compound  space group  method  remark  result
C17H13N3OS  P21/m  r²SCAN+rVV10  -  valence-band separation Ev1 − Ev2 0.47 eV
copper antimonide (Cu11Sb3)  Amm2  r²SCAN  metallic, and in good metals electrons carry most of the heat  ratio of bulk modulus to shear modulus 3.15; longitudinal elastic wave velocity (vl) 4.32 km/s; vt 2.04 km/s; average speed of sound 2.30 km/s; Debye temperature TD 284 K; minimum phonon thermal conductivity 0.81 W/mK